* neodymium silver titanium oxide NdAgTi2O6 (space group R32): DFT-r2SCAN (remark: 4f levels left out) calculated energy band gap 1.72 eV
* Sc2CBr2 (space group R-3m): r2SCAN+rVV10 min. optical phonon freq. (Γ point) 84 cm⁻¹, highest Γ-point phonon frequency including LO–TO splitting 609 cm⁻¹, mean wavenumber of the polar vibrational modes 193 cm⁻¹
* CuC2N3 (space group Cmcm): r2SCAN, of the electrons alone, at long wavelengths optical anisotropy Δn 0.918, n 2.097
* cesium lanthanum tungsten oxide CsLaW2O8 (space group I-4): DFT-r2SCAN calculated energy band gap 4.23 eV